First-principles data

hexagonal Ti4C2PSe [P-6m2, no. 187], B atom occupying a C lattice site (BC), 1 in every 8 substituted
functional: N12
density of states within about 0.4 eV of the Fermi level: 0.448 states/eV per atom

hexagonal Zn2In3 [P63/mmc, no. 194], Hg atom occupying an In lattice site (HgIn) (10-fold site), 1 in every 18 substituted
functional: r2SCAN
lattice constant a: 4.485 Å
lattice constant c: 12.86 Å
mean distance from the doped site to its 10 nearest neighbours: 3.094 Å
change in volume per atom: -0.388 %

Cr2TeO6 [P42/mnm], (001) surface, 9.1 Å film
functional: HSE06
remark: doubtful: the cell's symmetry or starting geometry may have kept it from a lower structure
calculated band gap: 2.91 eV

Hg2Zn3S5 [Cm], Al substituting for Zn (site 3 of 3), 1 in 9
functional: PET-MAD-S 1.6 (machine-learned potential)
substitution energy: -0.54 eV

NiCu4 [I4/mmm], (101) surface, 7.4 Å film
functional: vdW-DF-cx
density of states within about 0.2 eV of the Fermi level: 0.698 states/eV per atom

tetragonal LuAu4 [I4/m, no. 87]
functional: BEEF-vdW
density of states within about 0.4 eV of the Fermi level: 0.268 states/eV per atom

rhombohedral Ti4WC4N [R-3m, no. 166], neutral W vacancy (VW), 40-atom cell, chemical potentials of the pure elements
functional: MACE-MPA-0 (machine-learned potential)
defect formation energy: 4.93 eV

cubic ordered NpAs0.25P0.75 [Im-3m, no. 229]
functional: HSE06
calculated band gap: 0.00 eV